Simulation summary

## Na$_{6}$Hf$_{2}$O$_{7}$ (P$\bar{1}$)
r²SCAN results
net spin moment: 0.00 μB per atom

## CoZr$_{2}$Se$_{4}$ (C2/m)
r²SCAN results
lowest Drude plasma frequency in any crystal direction: 1.28 eV
free-carrier plasma frequency along the direction where it is highest: 3.16 eV
a-axis plasma frequency: 1.70 eV
Drude plasma frequency for E ∥ b: 3.16 eV
c-axis plasma energy ħω_p: 2.98 eV
RMS Fermi velocity v$_{F}$,rms: 3.90 10⁵ m/s

## Bi$_{4}$Te$_{5}$S (R$\bar{3}$m), temperature: 300
Boltzmann equation in r2SCAN+rVV10 results
average lattice thermal conductivity at 300 K from the Boltzmann transport equation with r2SCAN: 1.49 W/(m K)
r2SCAN BTE mode-averaged phonon linewidth normalized by frequency at 300 K: 2.81 %
coherence fraction κ$_{C}$/(κ$_{P}$ + κ$_{C}$) at 300 K from r2SCAN BTE calculations: 10.41 %

## Cu$_{2}$GeTeSe$_{2}$ (Imm2)
r²SCAN results
net spin moment: 0.00 μB per atom